1. Mg<sub>5</sub>Hg<sub>3</sub> in P6<sub>3</sub>/mcm, #193, neutral magnesium vacancy (8-fold site), 32-atom host supercell: DFT-PBE mean density of states in a window of roughly ±0.4 eV centred on E<sub>F</sub> 0.367 states/eV per atom
2. CdZn<sub>5</sub>S<sub>4</sub>TeSe in Cm, #8: GLLB-SC electron band mass 0.16 m0
3. L12 Pd<sub>3</sub>Au: DFT-PBE enthalpy of mixing ΔH<sub>mix</sub> with respect to pure Fm-3m gold and Fm-3m palladium -50.09 meV/atom
4. InAlN2 in P3m1, (11-20) surface, 10.0 Å film: DFT-PBE conduction band minimum below the vacuum level 4.29 eV